Computed values

free-standing HfO2 slab (parent phase: polar orthorhombic Pca21, orientation: (011), cation layers: 8), polar axis c, with 2 × (F⁻ added on the positive face and O replaced by F on the negative face) per 37 Å² cell / r²SCAN+rVV10 (remark: the same calculation in HSE06 missed its lab check; it may have no barrier to the lower form; only metastable; the k-mesh can miss a band edge) / ionisation energy I from bulk E_v at the surface with positive bound charge: 6.30 eV / ionisation potential from the bulk valence band maximum at the negatively polarised face: 5.94 eV
isolated slab with 8 metal-atom layers built from bulk P21/c ZrO2 in the (001) orientation, in-plane lattice relaxed, with areas as cut, bare / one-shot HSE06 on r²SCAN+rVV10 orbitals and geometries (remark: not checked against measurements; the k-mesh can miss a band edge) / mean ionization potential (IP) of the top and bottom surfaces: 8.48 eV / electron affinity averaged over both surfaces: 3.05 eV / calculated VBM–CBM gap (counting any surface states): 5.43 eV
a free-standing (100) film of 8 cation layers cut from tetragonal (P42/nmc) Hf0.5Zr0.5O2, indexed on a 3.6 × 3.6 × 5.2 Å cell, Hf and Zr in alternate planes, at +3% biaxial strain, bare / one-shot HSE06 on r²SCAN+rVV10 orbitals and geometries (remark: this method missed its lab check; it may have no barrier to the lower form; only metastable; the k-mesh can miss a band edge) / ionisation potential from the bulk valence band maximum averaged over the two faces: 7.77 eV